Simulation summary

Task: estimate the transition-state theory on rev-vdW-DF2//r²SCAN+rVV10 result for the reaction [C7H18NO2Si]* + Ru(tmm)(CO)3 → [C7H18NO2Si]Ru(tmm)(CO)2* + CO (Ru(tmm)(CO)3 = tricarbonyl(trimethylenemethane)ruthenium) at a full inhibitor layer of (3-aminopropyl)triethoxysilane (bound by APTES + H* → SiC7H18NO2* + C2H6O; 1.4 per nm²), less one molecule per cell, on non-crystalline SiO2 with 4.1 surface OH groups per square nanometer (1.45 nm² cell, gas at 10 Pa) (remark: not checked against measurements; an unconfirmed saddle; one patch of a glass that a learned potential made; the slab has a lower form; with estimated vibrations).
Answer: log10 of the net rate per site in s⁻¹ at 150 °C, ignoring competing reactions -21.5, log10 of the net rate per site in s⁻¹ at 250 °C, ignoring competing reactions -17.7 and log10 of the net rate per site in s⁻¹ at 350 °C, ignoring competing reactions -15.1